Calculated properties

According to optB88-vdW, Ca2Al7Ga (#21) (remark: doubtful: it includes the strain energy of another functional's geometry) has an energy of mixing from CaAl4 and CaGa4 in the I4/mmm structure of 6.135 meV/atom.